Within BEEF-vdW, a (1 0 0)-oriented surface of tetragonal CoTi4 (space group I4/m, #87) (14.0 Å film) is found to have a work function of 3.8 eV. Within r2SCAN, a (1 1 0)-oriented surface of tetragonal Pt3Ru (space group P4/mmm, #123) (9.7 Å film) is found to have a work function of 5.5 eV. The (100) surface of PdAgF4 (space group C2/m) (14.3 Å film) was studied in PBEsol, where its work function equals 6.4 eV. Within r2SCAN+SOC, a (0001)-oriented surface of hexagonal Sn2Ta (space group P6_422, #181) (14.8 Å film) is found to have a work function of 4.3 eV. Within AM05, a (1 1 0)-oriented surface of monoclinic Fe2La2P2N (space group C2/m, #12) (10.4 Å film) is found to have a work function of 1.6 eV. A (10-10)-oriented surface of hexagonal Sn3NiRh2La3 (space group P-62m, #189) (19.4 Å film) was studied in vdW-DF3-opt2, where its work function equals 3.0 eV. Within r2SCAN, a (0 1 0)-oriented surface of monoclinic La6PAs5 (space group C2/m, #12) (19.4 Å film) is found to have a work function of 3.4 eV. The (11-20) surface of InAu2Sb (space group P-6m2) (8.6 Å film) was studied in HSE06, where its work function equals 4.5 eV. Within PBEsol, the (100) surface of CrCo3 (space group I4/mmm) (3.5 Å film) is found to have a work function of 4.6 eV. Within r2SCAN, a (1 0 0)-oriented surface of tetragonal Ba2As (space group I4/mmm, #139) (9.8 Å film) is found to have a work function of 2.0 eV. A (1 1 0)-oriented surface of cubic ZnAuPd2 (space group Fm-3m, #225) (8.8 Å film) was studied in PBEsol, where its work function equals 5.1 eV. A (1 1 0)-oriented surface of cubic PdPtZrSc (space group F-43m, #216) (9.3 Å film) was studied in r2SCAN, where its work function equals 3.6 eV. A (1 1 0)-oriented surface of tetragonal Mo2Ta (space group P4/mmm, #123) (4.5 Å film) was studied in PBEsol, where its work function equals 4.5 eV. Within BEEF-vdW, a (100) surface slab of SnNi2Y2 (about 7 Å thick (on the ordered crystal's own axes), with Ir for the outermost Ni) is found to have a work function of 3.3 eV. Within r2SCAN-L, bismuth replacing selenium (BiSe) in a sheet of WNbS3Se (1 in 6) (remark: doubtful) is found to have a work function of 5.8 eV. Within HSE06, a (1 1 0)-oriented surface of tetragonal ZnRuZr2 (space group P4/mmm, #123) (11.5 Å film) is found to have a work function of 4.1 eV. Within LDA, a (0 0 1)-oriented surface of tetragonal SnAu8 (space group I4/mmm, #139) (8.2 Å film) is found to have a work function of 5.0 eV. Within r2SCAN, the (001) surface of ZrIr2Si (space group Cmcm) (3.4 Å film) is found to have a work function of 4.2 eV. A (0 0 1)-oriented surface of orthorhombic PdTiP (space group Pnma, #62) (7.3 Å film) was studied in HSE06, where its work function equals 3.7 eV. Within r2SCAN+SOC, the (101) surface of Cu2SiSe4 (space group I-42m) (14.2 Å film) is found to have a work function of 5.7 eV. Within r2SCAN+SOC, a (0 1 0)-oriented surface of orthorhombic Pt2Mg5Ba (space group Immm, #71) (12.2 Å film) is found to have a work function of 3.2 eV. Within r2SCAN, a (1 0 0)-oriented surface of monoclinic Sn2Au3Sb (space group C2/c, #15) (10.2 Å film) is found to have a work function of 4.4 eV. A (1 1 0)-oriented surface of tetragonal AgPt2Mo (space group P4/mmm, #123) (7.9 Å film) was studied in r2SCAN, where its work function equals 4.8 eV. A (1 0 0)-oriented surface of tetragonal ScCaSe2 (space group P4/nmm, #129) (4.0 Å film) was studied in vdW-DF-cx, where its work function equals 2.3 eV.